Simulation summary

Within r2SCAN meta-GGA, the La-Ni-Rh compound La₈NiRh₅ (I4̄, #82) is found to have a formation energy of -0.7 eV atom⁻¹.

lanthanum tin sulfide (La₃SnS₂) (Immm, #71) was studied in r2SCAN+rVV10, where its formation energy equals -1.9 eV atom⁻¹.